Simulation summary

At the WC level, CsCl-type NiAl shows a density of electronic states g(E) within roughly 0.4 eV on either side of the Fermi level of 0.427 states/eV per atom.
According to HSE12, a (101̄0)-oriented surface of RuCoCu (P3̄m1) (4.5 Å thick film) (remark: doubtful: it includes the strain energy of another functional's geometry) has a surface energy σ of 2.27 J/m².
According to DSH, kyanite (Al2SiO5) (P-1) has a calculated largest eigenvalue gap in the neighborhood of the Fermi level of 9.836 eV and a calculated energy gap between occupied and unoccupied states of 9.836 eV. Experimentally, Al2SiO5 (P-1) has a band gap of 9.4 eV (kyanite, 300 K, normal-incidence specular reflectance).
According to r2SCAN, Te substituting for I (1-fold site) in AgTl2I3 (R-3) (1 in 18) has a total magnetization of the cell of 1 μ_B and a highest spin magnetic moment among all atomic sites of 0.390 μ_B.
At the DD-r²SCANH level, Cs3RbS2 (P-4m2) shows a calculated largest eigenvalue gap in the neighborhood of the Fermi level of 3.971 eV and a calculated energy gap between occupied and unoccupied states of 3.971 eV.
According to WC, a Bi-for-Ge substitution in wurtzite-stannite Cu₂CdGeS₄ (Pmn2₁) (1 out of 4) (remark: doubtful: it includes the strain energy of another functional's geometry) has a substitution energy of 1.48 eV.
At the optB88-vdW level, Ti₃B₄ (C2/m) shows a density of electronic states g(E) within roughly 0.4 eV on either side of the Fermi level of 0.431 states/eV per atom.
At the r2SCAN level, an In-for-Al substitution in LaYAgAl (P4mm) (1 out of 8) shows an a-axis length of 3.634 angstrom, a c-axis lattice parameter of 7.815 angstrom, an average bond length at the dopant site (13 nearest neighbors) of 3.401 angstrom and a change in average atomic volume of 0.818 %.
According to r²SCAN+SOC, a Ge-for-P substitution (next to 1 B) in GaBPSb (Cm) (1 out of 6) has a density of electronic states g(E) within roughly 0.4 eV on either side of the Fermi level of 0.112 states/eV per atom.
At the r2SCAN level, a (112̄0)-oriented surface of KVSe₂ (P6₃/mmc) (3.5 Å thick film) (remark: doubtful: the cells may differ in a second way, such as a distortion that only some of them made, so their differences needn't come from the stated change) shows a surface energy σ of 0.21 J/m².
According to r²SCAN+D3(BJ), a neutral S interstitial in Hf4ZrS9Se (P3m1) (45-atom cell) has a maximum atomic displacement in the host lattice of 1.044 angstrom.
According to LDA, a (100)-oriented surface of MgGaNO (Pca2₁) (11.2 Å thick film) has an ionisation energy of 5.31 eV.
At the r2SCAN level, a neutral Na vacancy in Na2ThAs2 (P-3m1) (45-atom cell, from the pure elements) shows a formation energy of 1.94 eV.
According to PBEsol, Ta₅Fe (P4/mmm) has an atomic volume of 16.4 A^3/atom.
At the BEEF-vdW level, a (112̄0)-oriented surface of SrAu₆Si (R3̄m) (10.1 Å thick film) shows a vacuum work function of 4.83 eV.
At the HISS level, a neutral Cs-site vacancy in Cs₂SrMgBi₂ (P4̄m2) (24-site supercell) (remark: doubtful: the k-mesh, or the interpolation on it, may be too coarse) shows a calculated largest eigenvalue gap in the neighborhood of the Fermi level of 0.949 eV and a calculated energy gap between occupied and unoccupied states of 0.064 eV.